{"formula": "V4Pd", "sg": "I4/m", "xc": "r²SCAN+rVV10", "magnetic moment per atom [Bohr magnetons per atom]": 0.00}
{"formula": "orthorhombic TmWO₃(PO₄)", "sg": "P2₁2₁2₁", "xc": "r²SCAN+rVV10", "remark": "4f moments left out", "magnetic moment per atom [Bohr magnetons per atom]": 0.00}